Computed values

BaSrTi2O6 (Pmm2), at 3 GPa
functional: DFT-PBEsol
volume: 12.0 Å³/atom

Mo2ReTaP4 (Pmm2), -1% isotropic strain within the (001) plane
functional: PET-MAD-S 1.6 (machine-learned potential)
energy relative to the unstrained cell: 3.800 meV/atom
mean in-plane stress, positive in tension: -4.245 GPa

rock-salt titanium carbide (Fm-3m), +2% strain applied along the [001] axis
functional: GFN1-xTB (tight binding)
lowest optical phonon at the zone centre (negative if imaginary): 322.2 cm⁻¹

Al4P3As (P-4m2)
functional: GW (G₀W₀@PBEsol)
calculated band gap: 2.08 eV